Simulation summary

crystal, system, method, remark, shortest non-bonded adsorbate P to surface N distance [angstrom], largest change in phosphorus-hydrogen bond length on adsorption [angstrom]
"PH3 adsorbed on AlN(0001), with NH2 on three in four of the top Al atoms and NH3 on the rest", "coverage 1.00 per nm², intact", r2SCAN+rVV10, the slab has an unscreened polarization field, 3.28, 0.004